## monoclinic Ca₂NpRb₃Se₆ (space group No. 12)
r2SCAN+rVV10 results
formation energy: -1.74 eV per atom

## monoclinic FeNi₅Ti₆ (space group No. 10)
r²SCAN results
formation energy: -0.32 eV per atom

## orthorhombic LuSn₂ (space group No. 63)
r²SCAN results
formation energy: -0.51 eV per atom

## Ag3Al5 (space group Amm2)
r²SCAN results
formation energy: 0.01 eV per atom

## rhombohedral Ag₃As₂FrRb₂ (space group No. 166)
r2SCAN+rVV10 results
formation energy: -0.43 eV per atom

## orthorhombic Cu₂SnZr₂ (space group No. 65)
r²SCAN results
formation energy: -0.35 eV per atom

## tetragonal Ag₅Au₄ (space group No. 139)
r²SCAN results
formation energy: -0.07 eV per atom

## rhombohedral GdSbTe₃ (space group No. 160)
r2SCAN+rVV10 results
formation energy: -0.85 eV per atom

## monoclinic MnPdRhSe₄ (space group No. 8)
r²SCAN results
formation energy: -0.52 eV per atom

## monoclinic Ba₂CrO₄ (space group No. 14)
r2SCAN+U results
formation energy: -2.77 eV per atom

## RbTlCaCl4 (space group I4mm)
r2SCAN+rVV10 results
formation energy: -2.18 eV per atom

## monoclinic N₃Na₂U (space group No. 12)
r²SCAN results
formation energy: -0.82 eV per atom

## monoclinic Ac₂O₆Os (space group No. 14)
r²SCAN results
formation energy: -2.63 eV per atom

## triclinic Al₂B₂₈Ca (space group No. 1)
r²SCAN results
formation energy: -0.17 eV per atom

## SrAl2 (space group Imma)
r²SCAN results
formation energy: -0.30 eV per atom

## Ti3Cu2Zn (space group P2/m)
r²SCAN results
formation energy: -0.15 eV per atom